{"compound": "ScPdAg", "space_group": "P6_3/mmc", "method": "SCAN", "remark": "doubtful: it includes the strain energy of another functional's geometry", "E_form [eV per atom]": -0.63}